Computed values

When the reaction O-H* + SiMe2(NMe2)2 → O-SiMe2(NMe2)* + HNMe2 (SiMe2(NMe2)2 = bis(dimethylamino)dimethylsilane) on model of the native oxide film on cobalt, wurtzite CoO(0001) with bridging OH at a surface density of 5.7 nm⁻² (cell footprint 1.40 nm², gas pressure set to 10 Pa) is calculated with transition-state theory on rev-vdW-DF2//r²SCAN+rVV10 (remark: this method missed its lab check on sticking probabilities; a lower path may exist; includes a rearrangement of the surface; this method nearly closes the oxide's gap; with estimated vibrations), the k$_B$ T² d ln k/dT for the reaction from the adsorbed state at 250 °C is 0.78 eV and the log k (base 10, k in s⁻¹) for the surface reaction from the adsorbed state at 250 °C is 7.4.